According to r²SCAN, the (110) surface of 3C-SiC [F-43m] (6.2 Å film, hydrogen-capped) has an electron affinity (EA) of 2.48 eV.
According to PET-OMat-S (machine-learned potential), In2GaSb3 [#156] (remark: without LO-TO splitting) has an ω_max(Γ) of 191 cm^-1.
At the GGA-PBE level, Cs2AgCuO2 [C2/m] shows a smallest interatomic separation of 1.827 Å.
At the PBE0@PBE level, BaZnF4 (barium zinc fluoride) [#36] shows a theoretical minimum direct energy gap of 8.084 eV.
According to r²SCAN, F substituting for O (1-fold site) in Pb2CuTeO6 [I4/m] (1 in 30) has an a-axis lattice constant of 5.477 Å, a cell length c of 8.931 Å, an average nearest-neighbor distance at the doped site of 2.215 Å and a relative change in volume per atom of 3.400 %.
According to PET-OMat-S (machine-learned potential), a (100)-oriented HfSiS surface [#129] (3.5 Å film) has a surface energy of 0.99 J m-2.
According to GGA-PBE, a (001) slab of rutile (titanium dioxide) (4.5 Å film) has an electron affinity (EA) of 4.09 eV. As measured, TiO2 (rutile, P42/mnm) has an electron affinity of 4 eV (single crystal, vacuum-reduced n-type, derived using Au work function 4.9 eV, Au Schottky barrier height).
According to GGA-PBE, an ultrathin sheet of HfTe2 (hafnium ditelluride) has a workfunction of 4.74 eV.
At the PBE+D3(BJ) level, CuI [P3m1] shows an a-axis lattice constant of 4.065 Å and a cell length c of 21.11 Å.
According to GGA-PBEsol, a (010) slab of FeTe2 (iron ditelluride) (about 9 Å thick, with S for the outermost Te) has a magnetic moment of 0.05 μB per atom.
At the r2SCAN+rVV10 level, a (11-20)-oriented MgRuN2 surface [#160] (6.5 Å film) shows a workfunction of 3.98 eV.
At the GGA-PBE level, a (11-20)-oriented InGaNAs surface [#160] (3.8 Å film) shows an ionisation energy of 5.37 eV.
According to GGA-PBE, the (11-20) surface of Ge3C [P63mc] (9.1 Å film) has a surface energy of 0.48 J m-2.
According to PW91, the (11-20) surface of LaYO3 [P3m1] (7.6 Å film) (remark: doubtful: it includes the strain energy of another functional's geometry) has a surface energy of 1.15 J m-2.
At the MACE-MPA-0 (machine-learned potential) level, a Pb-for-In substitution in InGa2N3 [#186] (1 in 6) shows a substitutional energy of 1.94 eV.
At the HSE06@PBE level, a neutral O monovacancy (site 1 of 4) in Y2TaNbO8 [#5] (24-atom cell) shows a theoretical maximum bandgap in the neighbourhood of the Fermi energy of 3.342 eV and a theoretical energy gap between occupied and unoccupied states of 1.976 eV.
At the GGA-PBE level, a (100)-oriented MgZnO2 surface [#31] (9.8 Å film) (remark: doubtful: it includes the strain energy of another functional's geometry) shows a surface energy of 1.14 J m-2.
At the GGA-PBE level, a (110)-oriented CsCl-type ScAg surface (9.7 Å film) shows a workfunction of 3.60 eV.
At the HSE06@PBE level, a (10-10) slab of LiAuF6 (lithium hexafluoroaurate) [#148] (4.3 Å film) shows an ionisation energy of 9.39 eV.
At the r²SCAN level, a (10-10)-oriented ZrNiAl surface [#189] (11.9 Å film) (remark: doubtful: it includes the strain energy of another functional's geometry) shows a surface energy of 2.27 J m-2.
At the GGA-PBEsol level, a (001)-oriented C54 titanium disilicide surface [#70] (4.2 Å film) shows a mean distance to the closest neighbouring atom of 2.466 Å, a vertical distance between the film's topmost and bottommost nuclei of 2.200 Å and a smallest interatomic separation of 2.438 Å.
According to PET-MAD-S 1.6+D3(BJ) (machine-learned potential), an ultrathin sheet of AgCuF4 [#14] (1 layer) has a cleaving energy of 0.67 J m-2.
According to r²SCAN, ZrTiW12 [#65] has a mass per unit volume of 17.05 g/cm³, a mean distance to the closest neighbouring atom of 2.732 Å, an a-axis lattice constant of 4.530 Å, a lattice parameter b of 31.74 Å, a cell length c of 3.177 Å and a mean Ti–neighbor distance (8 nearest neighbors) of 2.809 Å.
At the GGA-PBEsol level, a (11-20)-oriented NiAs-type titanium arsenide surface [#194] (7.2 Å film) shows a mean distance to the closest neighbouring atom of 2.500 Å, a vertical distance between the film's topmost and bottommost nuclei of 5.732 Å and a smallest interatomic separation of 2.469 Å.
According to LDA, Hg substituting for Al (next to 4 P) in Al4P3As [Amm2] (under -1.2% of biaxial strain in the (001) plane, 1 in 16) has a substitutional energy of 2.17 eV.
At the PET-MAD-S 1.6 (machine-learned potential) level, a Si-for-Al substitution in GaAlCO [#156] (1 in 9) shows a substitutional energy of 2.13 eV.
According to GGA-PBE, t-zirconia has a heat of formation of -3.42 eV/atom. In experiments on ZrO2 (monoclinic, P21/c), the formation enthalpy is -1100.6 kJ/mol (298 K).
According to LDA, a (100)-oriented TiMo surface [#65] (7.9 Å film) has an average DOS within approximately ±0.2 eV of the Fermi level of 1.163 states/eV per atom.
According to LDA, F substituting for O (next to 2 Al, 1 Ga and 1 Zn) in Zn2GaAl3O8 [R-3m] (1 in 16) (remark: doubtful: it includes the strain energy of another functional's geometry) has a substitutional energy of 2.13 eV.
According to RPBE, Rb4CaCd3Cl12 [#229] has a harmonic average of the effective mass of holes over crystal directions of 0.794 m0.
At the r2SCAN+D3(BJ) level, a neutral Se vacancy (site 1 of 2) in W2SSe2Te [P3m1] (24-atom cell) shows a mean outward displacement of first-shell atoms from the defect site of -0.111 Å and a maximum atomic displacement in the host lattice of 0.140 Å.
According to GGA-PBEsol, a (11-20) slab of CdSnP2 (cadmium tin phosphide) [#160] (8.3 Å film) has an electron affinity (EA) of 4.57 eV. Experimentally, CdSnP2 (chalcopyrite, I-42d) has an electron affinity of 4.41 eV.